Calculations on the H-transfer step from adsorbed CHCHCHCHC to the Ru(101̄1) surface, CHCHCHCHC* → CCHCHCHC* + H* with rev-vdW-DF2 (remark: this method missed its lab check) yield an Ea from the adsorbed reactant of 0.39 eV.
With DLPNO-CCSD(T)/CBS//B3LYP-D4 plus ωB97M-V/SMD solvation, we obtain for HF + SiH₃(GeH₃) → GeH₃F + SiH₄ (in water) (pure water as a continuum only, non-dissociated solutes at 1 mol/L) (remark: checked against only a few measurements; the continuum hydrates HF too weakly) a G(products) − G(reactants) at 25 °C of -32.4 kJ/mol.
With B2GP-PLYP-D3(BJ)//ωB97X-D3(BJ), we obtain for gaseous FeI(CO)2 (name: dicarbonyliodoiron) (remark: not checked against measurements) a vertical ionization energy of 8.21 eV, an IP_ad of 7.85 eV and an adiabatic electron affinity (AEA) of 1.99 eV.
With rev-vdW-DF2, we obtain for the transition state of hydrogen in-diffusion at the (111) surface of platinum (most weakly bound H adatom at a coverage of 14.8 atoms/nm² (7 per cell), the rest remaining adsorbed, between its most stable surface site and its most stable subsurface site within 2.15 Å of the surface) a z(H) − z(top atoms of clean surface) of -0.16 Å, a distance from the hydrogen atom to its nearest platinum neighbor of 1.74 Å, a minimum separation between this H and the remaining H adatoms of 2.44 Å and a Bader net atomic charge Q(H) of -0.03 e.
With r²SCAN+rVV10//rev-vdW-DF2, we obtain for H loss from cyclo[CH₂CHCHCHCHCHCHCH]* to the surface, giving cyclo[CCHCH₂CHCHCHCHCH]* + H*, on Cu(111) (remark: the same calculation in rev-vdW-DF2 missed its lab check) an Ea from the adsorbed reactant of 1.49 eV.
Calculations on the gas-phase reaction AuCl(PF3) → AuCl + PF3 with ωB97M(2)//PBE0-D3(BJ) (remark: this method missed its lab check) yield a reaction enthalpy for bond cleavage at 298 K of 225.2 kJ/mol.
With B3LYP-D4/C-PCM, we obtain for the first transition state in the aqueous cleavage of the Si-N bond of Si(CH3)(OH)2-NHSiH3 (a cluster model of SiCN) by acid hydrolysis with H3O⁺ (3 further explicit waters, etchant at 1 mol/L, associative path; at this point: Si-O forms) a Si–N_LG distance (LG: leaving group) of 1.872 Å, a magnitude of the imaginary vibrational frequency of 76 cm⁻¹, a r(Si–O, forming) of 2.405 Å and an angle between the forming bond and the leaving-group bond of 170 degrees.
Calculations on the reaction GeH3* → GeH* + H2(g) (elimination from an adsorbed fragment; the group's H leaves with one of its own H atoms) at two bonded surface atoms (Si-GeH3 and Si-H) on otherwise H-covered Si(110) (1.25 nm² cell) with r²SCAN+rVV10 (remark: the surface rearranged as it relaxed) yield a zero-point energy correction to the reaction energy to the separated products of -0.16 eV.
With r2SCAN, we obtain for oxygen vacancy near the a-SiO₂/a-InGaZnO₄ interface (interface 2, depth 1.2 Å into a-InGaZnO₄, 3 indium neighbors) (remark: one site in one model; includes a wider rearrangement of the stack; not converged with the cell's size; a lower structure may be missing; the same calculation in HSE06 missed its lab check) a Hubbard U of the defect level, U_eff, with q = +1 as the middle charge state of -0.72 eV.
With rev-vdW-DF2, we obtain for an adlayer of PhMe on Mo(110) (periodic surface cell of 1.12 square nanometres) (remark: a forced packing, past saturation) a work function of the adsorbate-covered surface at 3.6 per nm² of 2.93 eV and a mean net charge per adsorbate from Bader analysis, coverage 3.6 per nm² of -1.14 e.
Calculations on one H2 molecule in amorphous-phase AlN with transition-state theory on r²SCAN on r²SCAN+rVV10 geometries (remark: not checked against measurements; a learned potential made the glass; for the intact gas, which may also react with the glass; may be too low, as a cell with no path isn't counted; uncertain by an order of magnitude or more; a real film may be far more permeable) yield a log10 P (P in mol m⁻¹ s⁻¹ Pa⁻¹, dilute gas, 25 °C, median of 4 cells) of -88.8, a log10 P (P in mol m⁻¹ s⁻¹ Pa⁻¹, dilute gas, 200 °C, median of 4 cells) of -61.1 and a log10 P (P in mol m⁻¹ s⁻¹ Pa⁻¹, dilute gas, 400 °C, median of 4 cells) of -47.1.
With transition-state theory on r²SCAN+rVV10, we obtain for the reaction Ga-O + H2 → Ga-H + H-O of one molecule with one Ga-O bond in amorphous InGaZnO4 (at one 1.89 Å bond picked for a low transition state, with the attacked Ga bonded to 5 O, and the leaving O to 2 Ga and 1 Zn at angles of 96° and 149° to the bond) (remark: not checked against measurements; a learned potential made the glass; other bonds change too; may be several orders of magnitude too high; the search is unsure in glasses with a metal; reducing the cations instead may be far more favourable; the attacked bond doesn't fully break; no tunnelling or back reaction) a decadic logarithm of the rate in s⁻¹, normalised per bond, with the dissolved molecules in equilibrium with 1 bar of gas at 25 °C of -11.2.
With HSE06, we obtain for Mn substituting for Si (MnSi) in 4H-CSi (4H polytype, charge -2, spin 5/2, on the hexagonal site of Si, about C3v symmetry, nucleus: C with 4 Si at 1.88 to 1.90 Å, 3.61 Å from the atom with the most spin, mean of 3 alike) a smallest-magnitude principal component of the carbon-13 HFC tensor of -0.02 MHz, a principal ¹³C hyperfine coupling constant of intermediate magnitude of -0.11 MHz, a principal ¹³C hyperfine coupling constant of largest magnitude of 1.06 MHz and a core contribution to A_iso(¹³C) of -0.07 MHz.
With ωB97M-V//ωB97X-D3(BJ), we obtain for the gas-phase dissociation Al(tBu)3 → Al(tBu)2 + tBu (remark: not checked against measurements) a bond dissociation energy D_0 of 2.92 eV.
Calculations on the reaction Ru(cymene)(chd) → Ru(cymene)* + chd (Ru(cymene)(chd) = (1,3-cyclohexadiene)(p-cymene)ruthenium) on amorphous WO₃ with 4.1 OH/nm² (model of the native oxide on W) (1.46 nm² supercell, gas pressure 10 Pa) with transition-state theory on rev-vdW-DF2//r²SCAN+rVV10 (remark: this method missed its lab check on sticking probabilities; a lower path may exist; an electron probably moves on adsorption; an upper limit; from a constrained structure, not a true saddle; one patch of a glass that a learned potential made; the adsorbed molecule is an ion; with estimated vibrations) yield a log10 of the net turnover frequency in s⁻¹ at 150 °C, neglecting competing reactions of -12.1, a log10 of the net turnover frequency in s⁻¹ at 250 °C, neglecting competing reactions of -10.0, a log10 of the net turnover frequency in s⁻¹ at 350 °C, neglecting competing reactions of -8.6 and a log10 of the net turnover frequency in s⁻¹ at 450 °C, neglecting competing reactions of -7.5.
With scalar-relativistic PBE0, we obtain for a single gas-phase pair of neutral Sr and Nb atoms (lowest state found, referenced to the free atoms) (remark: not checked against measurements) an interatomic potential at 1.3 Å of 56.76 eV, an interatomic potential at 1.4 Å of 37.49 eV, an interatomic potential at 1.5 Å of 24.54 eV, an interatomic potential at 1.6 Å of 15.94 eV, an interatomic potential at 1.8 Å of 6.574 eV and an interatomic potential at 2 Å of 2.654 eV.
Calculations on the reaction 2 Ni(CH2CHCH2)2(g) + 4 SiHCl3(g) → Ni2Si(s) + 3 SiCl4(g) + 4 CH3CHCH2(g) with ωB97M-V with measured sublimation enthalpies and rev-vdW-DF2's formation energy of the solid (remark: this method missed its lab check) yield a ΔHr at 298 K of -6.24 eV.
With r2SCAN, we obtain for Hf solute atom at a CSL interface of Cu(111) and Ru(0001) (areal solute density 1/0.72 nm⁻², commensurate 13:12 surface cells, θ = 16.1°, ε(Ru) = -2.7%, -2.7%) (remark: not checked against measurements; an idealized interface, with no sites tried inside the Ru) a segregation energy at the most stable site, relative to a substitutional site in bulk Cu (negative = favorable segregation) of -0.99 eV.
Calculations on I in place of one Ti atom 1.1 Å below the Si/Ti-terminated Ti5Si3(0001) surface with r²SCAN+rVV10 on rescaled rev-vdW-DF2 geometries (remark: the same calculation in rev-vdW-DF2 missed its lab check on pure metals; the slab may have a lower magnetic state; metastable, as a structure with a displaced host atom lies over 1 eV lower) yield a substitution energy of I for Ti (I referenced to gas-phase HI minus ½ H₂, Ti to solid Ti) of 4.86 eV and a segregation energy E_seg with respect to the same type of site at a depth of 3.8 Å (negative if this site is favoured) of -1.10 eV.
Calculations on a polar o-phase (Pca21) ZrO₂ (011) film with 8 layers of metal ions and vacuum on both sides (c as polar axis, N and F replacing O on the (+) and (−) surfaces respectively, 1 each per 38 Å² cell) with r²SCAN+rVV10 (remark: not checked against measurements) yield a mean bond distance from F to its 2 nearest-neighbor cations at the surface the polarization points away from of 2.21 Å, an average net Bader charge of F with 2 cation neighbors at the P− surface of -0.79 e, a mean bond distance from O to its 2 nearest-neighbor cations at the surface the polarization points away from of 2.03 Å, an average net Bader charge of O with 2 cation neighbors at the P− surface of -1.27 e, a mean bond distance from O to its 3 nearest-neighbor cations at the surface the polarization points away from of 2.12 Å and an average net Bader charge of O with 3 cation neighbors at the P− surface of -1.32 e.
With LAK on r²SCAN geometries, we obtain for an O atom (bonded to 2 In and 2 Zn; 3.29 Å from the defect) at interstitial H (charge +1; as a hydroxyl; nearest metals Zn at 2.3 Å, Zn at 2.5 Å, In at 2.6 Å, Zn at 2.9 Å and In at 2.9 Å) in amorphous In-Zn-O with In:Zn = 1:1 (remark: such values missed their lab check; a learned potential made the glass) a ¹⁷O C_Q of 3.32 MHz.
With r²SCAN-D4//ωB97X-D3(BJ), we obtain for the gas-phase DEA channel IrF₂(OH) + e⁻ → IrF₂ + OH⁻ (remark: not checked against measurements) a thermodynamic threshold (T = 0 K) of 1.46 eV.
Calculations on the ligand transfer F* + Hhfac → hfac* + HF, which hands hfac to a top Mg atom (originally bonded to 5 F) on MgF2(110) (1.58 nm² cell) with r²SCAN+rVV10 yield a zero-point energy contribution to the adsorption energy prior to reaction of -0.03 eV.
With r²SCAN-D4//ωB97X-D3(BJ), we obtain for the oxidative addition reaction Rh(CH₂CHCH₂)(CO)₂ + HCl → RhH(CH₂CHCH₂)Cl(CO)₂ in the gas phase (remark: the same calculation in ωB97M-V missed its lab check on activation energies) an enthalpy of activation at 298 K (singlet pathway, from separated reactants) of 32.5 kJ/mol.